compound	case	method	remark	result
single-layer PbTe with the SnS-type structure	in a form with no polar shift, on its own relaxed lattice	r2SCAN	not checked against measurements; it has no polar well	total-energy difference E − E(polar) 0.00 meV per 4-atom cell
pristine Mo(110) slab	gain peak (mostly the antisymmetric deformation of CH3 bonded to C) in the infrared difference spectrum (after less before, reacting groups only, field normal to the surface, 20 cm-1 line width) of the step Pt(MeCp)Me3 → Pt(MeCp)Me2* + Me*, 1.1 nm² cell	r2SCAN+rVV10	not checked against measurements; other bonds also changed, which the equation doesn't show; the product may have lower forms	increase in infrared intensity per cell (equivalent single line of the same height) 1.4 km/mol
interstitial Pd in amorphous Cu₅₀Zr₅₀	relaxed from the largest voids, mean over sites	PBEsol on r2SCAN geometries	not checked against measurements; a learned potential made the glass; other atoms move most in some hops	dissolution energy at the saddle point of the lowest-barrier hop, relative to bulk Pd -0.06 eV
amorphous Ga2O3	O atom (bonded to 3 Ga; 2.75 Å from the defect) at an O vacancy holding one H (charge +1; as H on metal; the missing O was bonded to 3 Ga; nearest metals Ga at 1.7 Å, Ga at 1.9 Å, Ga at 2.8 Å, Ga at 2.9 Å and Ga at 3.2 Å)	HSE06 on r2SCAN geometries	such values missed their lab check; a learned potential made the glass	¹⁷O quadrupolar coupling constant C_Q 5.88 MHz